DFT results

formula & space group & system & theory & remark & result \\
\hline
LaPdIn4 (110) surface & #63 & 8.8 Å film & PBEsol & - & density of states within about 0.2 eV of the Fermi level 0.685 states/eV per atom \\
La3AuZn2 & - & thin (110)-oriented layer, about 8 Å thick & PBEsol & - & density of states within about 0.2 eV of the Fermi level 1.110 states/eV per atom \\
Ca3Mg2In2 & Immm & - & mBEEF & - & density of states within about 0.2 eV of the Fermi level 0.450 states/eV per atom \\
In5Ge & - & thin (010)-oriented layer, about 8 Å thick, with Ga for the outermost In & PBEsol & doubtful & density of states within about 0.2 eV of the Fermi level 0.415 states/eV per atom \\
YPd2Au8 & - & thin (100)-oriented layer, about 7 Å thick (on the ordered crystal's own axes), with Ag for the outermost Au & PBEsol & doubtful & density of states within about 0.2 eV of the Fermi level 0.426 states/eV per atom \\
TiNb2C & P63/mmc & (10-10) surface, 10.6 Å film & PBEsol & - & density of states within about 0.2 eV of the Fermi level 1.181 states/eV per atom \\
ScW & P4/nmm & (001) surface, 22.5 Å film & r²SCAN+SOC & - & density of states within about 0.2 eV of the Fermi level 0.749 states/eV per atom \\
SnGe4C & Cm & (010) surface, 5.7 Å film & HSE06 & doubtful: the run may have ended in a false, metastable or unconverged electronic or spin state & density of states within about 0.2 eV of the Fermi level 0.333 states/eV per atom \\
SrIr4In6 (001) surface & #121 & 10.0 Å film & r2SCAN & - & density of states within about 0.2 eV of the Fermi level 0.779 states/eV per atom \\
Ta3Au & #123 & - & LDA+SOC & - & density of states within about 0.2 eV of the Fermi level 0.930 states/eV per atom; mean Fermi velocity 3.467 10⁵ m/s \\
NbRhNi (010) surface & #38 & 3.6 Å film & HSEsol & - & density of states within about 0.2 eV of the Fermi level 0.457 states/eV per atom \\
Ru3RhAl4 (110) surface & #123 & 8.4 Å film & HSE06 & - & density of states within about 0.2 eV of the Fermi level 0.455 states/eV per atom \\
Ti2Zn5Si & Pbam & (100) surface, 5.5 Å film & rev-vdW-DF2 & - & density of states within about 0.2 eV of the Fermi level 0.732 states/eV per atom \\
SrPdIn (001) surface & #62 & 16.9 Å film & vdW-DF-cx & - & density of states within about 0.2 eV of the Fermi level 0.579 states/eV per atom \\
LuZnSn2 & - & thin (100)-oriented layer, about 8 Å thick & SG4 & doubtful & density of states within about 0.2 eV of the Fermi level 0.615 states/eV per atom \\
BaMn2Ge2 (101) surface & #139 & 7.7 Å film & HISS & - & density of states within about 0.2 eV of the Fermi level 0.353 states/eV per atom; spin polarisation near the Fermi level 27.02 %; largest spin moment on one atom 3.784 μB \\